r2SCAN run on NaErTi2O6 in Pmn21, (110) surface finished: surface energy γ = 1.3 J/m^2